Q: What does r2SCAN+rVV10 give for Rb5GaAs2 [R-3m, No. 166]?
A: The mean Bader basin volume (Rb) is 61.1 Å³, the mean Bader basin volume (Ga) is 31.0 Å³ and the mean Bader basin volume (As) is 60.1 Å³.

Q: What does r2SCAN give for FrBa2Zn2F9 [R3m]?
A: The mean Bader basin volume (Fr) is 30.0 Å³, the mean Bader basin volume (Ba) is 23.4 Å³, the mean Bader basin volume (Zn) is 8.7 Å³ and the mean Bader basin volume (F) is 13.6 Å³.